DFT results

crystal	system	method	remark	ionisation potential averaged over the two faces [eV]	electron affinity E_vac − EC (avg. of both sides) [eV]	computed energy gap (counting any surface states) [eV]
a free-standing (101) film of 2 cation layers cut from tetragonal (P42/nmc) Hf0.5Zr0.5O2	indexed on a 3.6 × 3.6 × 5.2 Å cell, Hf and Zr in alternate planes, with 4 × (O replaced by 2 F) on each face per 45 Å² cell	HSE06 on r2SCAN+rVV10 geometries	not checked against measurements; the film left that phase as it relaxed, and what it became depends on the search; the phase may yet survive in DFT; the k-mesh can miss a band edge	11.14	4.40	6.74